Simulation summary

Si3GeC4 (space group Cm), Cm order with 42% unlike pairs
functional: r2SCAN
ΔE_f: -0.18 eV atom⁻¹